Calculated properties

Calculations on AlAm2TaO6 [I4/m] with r2SCAN meta-GGA yield a mean Bader basin volume (Al) of 3.2 Å³, a mean Bader basin volume (Am) of 18.2 Å³, a mean Bader basin volume (Ta) of 9.0 Å³ and a mean Bader basin volume (O) of 11.6 Å³. Calculations on Ga$_{3}$AlBr$_{6}$ [Cmc2$_{1}$] with r2SCAN+rVV10 yield a mean Bader basin volume (Ga) of 25.9 Å³, a mean Bader basin volume (Al) of 5.4 Å³ and a mean Bader basin volume (Br) of 38.9 Å³. With r2SCAN meta-GGA, we obtain for TaNb6Sb [Pm-3] a mean Bader basin volume (Ta) of 19.8 Å³, a mean Bader basin volume (Nb) of 17.3 Å³ and a mean Bader basin volume (Sb) of 23.9 Å³. Calculations on YScP2 [R-3m] with r2SCAN meta-GGA yield a mean Bader basin volume (Y) of 14.7 Å³, a mean Bader basin volume (Sc) of 10.8 Å³ and a mean Bader basin volume (P) of 28.9 Å³. With r2SCAN meta-GGA, we obtain for Mg$_{4}$Al$_{5}$ [P6$_{3}$/mmc] a mean Bader basin volume (Mg) of 9.3 Å³ and a mean Bader basin volume (Al) of 30.0 Å³. Calculations on orthorhombic Sc₂ZnB₂ [Cmmm] with r2SCAN meta-GGA yield a mean Bader basin volume (Sc) of 10.6 Å³, a mean Bader basin volume (Zn) of 21.4 Å³ and a mean Bader basin volume (B) of 12.3 Å³. With r2SCAN meta-GGA, we obtain for FeRuSb$_{4}$ [P2/m] a mean Bader basin volume (Fe) of 13.2 Å³, a mean Bader basin volume (Ru) of 18.4 Å³ and a mean Bader basin volume (Sb) of 23.8 Å³. With r2SCAN+rVV10, we obtain for CsTaBr6 [F-43m] a mean Bader basin volume (Cs) of 36.1 Å³, a mean Bader basin volume (Ta) of 12.1 Å³ and a mean Bader basin volume (Br) of 37.5 Å³. With r2SCAN meta-GGA, we obtain for AgPbAsO$_{4}$ [P-1] a mean Bader basin volume (Ag) of 20.6 Å³, a mean Bader basin volume (Pb) of 22.4 Å³, a mean Bader basin volume (As) of 7.5 Å³ and a mean Bader basin volume (O) of 14.3 Å³. Calculations on ZnGa$_{6}$Al$_{2}$ [P-6m2] with r2SCAN meta-GGA yield a mean Bader basin volume (Zn) of 15.8 Å³, a mean Bader basin volume (Ga) of 18.0 Å³ and a mean Bader basin volume (Al) of 15.0 Å³. Calculations on Mn$_{2}$CoRu [Imm2] with r2SCAN meta-GGA yield a mean Bader basin volume (Mn) of 11.2 Å³, a mean Bader basin volume (Co) of 12.4 Å³ and a mean Bader basin volume (Ru) of 17.2 Å³. With r2SCAN meta-GGA, we obtain for ZnGaON [Pca2$_{1}$] a mean Bader basin volume (Zn) of 10.6 Å³, a mean Bader basin volume (Ga) of 9.1 Å³, a mean Bader basin volume (O) of 12.9 Å³ and a mean Bader basin volume (N) of 13.7 Å³.